Computed values

Formula; Space group; Case; Method; Result
TiCrN2; P4/mmm; (110) in-plane biaxial strain of -2.4%; LDA; volume per atom 8 Å³/atom
Al7N2P3As2; Imm2; +3% uniaxial strain along [001]; GFN1-xTB (tight binding); volume per atom 19 Å³/atom
MoNbN2; P321; -; LDA; calculated energy gap 0.0 eV
Lu4Ag2LiCuS8; Cm; (001) in-plane biaxial strain of -2.25%; PBEsol; "maximum first-shell bond length around silver 2.538 Å; strain along the (001) plane normal 1.865 %"
Ta5WN3; Cm; -; PBE; formation energy from the elements -0.8 eV per atom
Ni2Si; I4/mmm; on the lattice of Pt2Si; r²SCAN; "mean density of states in a window of roughly ±0.2 eV centred on E_F 0.613 states/eV per atom; average Fermi velocity 4.931 10⁵ m/s; highest spin moment of any atom 0.000 μ_B"
Zr2VSnSe8; P-3m1; -; PBE+D3(BJ); "mean density of states in a window of roughly ±0.4 eV centred on E_F 0.340 states/eV per atom; near-E_F spin polarization 53.85 %; highest spin moment of any atom 1.360 μ_B"
CoNi3Si8; C2/m; (100) in-plane biaxial strain of +1%; CHGNet 0.3.0 (machine-learned potential); "strain energy per atom 0.854 meV per atom; mean in-plane stress (negative in compression) 0.872 GPa"